Calculated properties

compound, case, theory, remark, result
α-cristobalite SiO2(101) with 4.9 single silanols per nm², "etch step (*O)3Si(OH) + HF(g) + H2O(g) → (*O)2SiF(OH) + *OH + H2O(g) (HF breaking the Si-O back bond, with H2O as the proton's relay), 1.63 nm² cell", ωB97M-V//r2SCAN+rVV10 with a CCSD(T) cluster correction, not checked against measurements; a better way to the gas may need less, desorption energy (E_des) of the gas-phase product 0.45 eV
2×1-reconstructed Si(100) with OH and H sharing each dimer and no alternation of the OH side along the row, "reaction O-H* + GaMe3 → O-GaMe2* + CH4 (first ligand exchange), surface supercell of 1.18 nm²", rev-vdW-DF2//r2SCAN+rVV10, not checked against measurements; includes a rearrangement after desorption, E_des of the gaseous product -0.09 eV